Computed values

gallium zinc oxide (amorphous, 2 Ga per 1 Zn), O atom (bonded to 2 Ga and 1 Zn at 1.83 to 2.03 Å), sample 4, generated by quenching, no defect introduced
functional: LAK on r2SCAN geometries
remark: such values missed their lab check; a learned potential made the glass; the sign means little, as η is near 1
quadrupole coupling C_Q of ¹⁷O: 3.74 MHz

amorphous oxide with a metal composition of In:Ga:Zn = 1:4:1, O atom (bonded to 3 Ga; 2.80 Å from the defect) at an O vacancy (charge 0; the missing O was bonded to 1 In and 2 Ga; nearest metals Ga at 1.3 Å, In at 1.9 Å, Ga at 2.0 Å, Zn at 3.3 Å and Ga at 3.4 Å)
functional: r²SCAN
remark: such values missed their lab check; a learned potential made the glass
quadrupole coupling C_Q of ¹⁷O: 4.90 MHz
field-gradient asymmetry η: 0.72

indium zinc oxide (amorphous, 2 In per 1 Zn), O atom (bonded to 3 In and 1 Zn; 2.64 Å from the defect) at an O vacancy holding one H (charge +1; as H on metal; the missing O was bonded to 4 In; nearest metals In at 1.9 Å, In at 2.1 Å, In at 2.4 Å, In at 2.6 Å and In at 3.3 Å)
functional: LAK on r2SCAN geometries
remark: such values missed their lab check; a learned potential made the glass
quadrupole coupling C_Q of ¹⁷O: 4.67 MHz

gallium zinc oxide (amorphous, 5 Ga per 1 Zn), O atom (bonded to 1 Ga and 2 Zn at 1.80 to 1.95 Å), sample 5, generated by quenching, no defect introduced
functional: r2SCAN with semicore states
remark: such values missed their lab check; a learned potential made the glass
quadrupole coupling C_Q of ¹⁷O: 5.31 MHz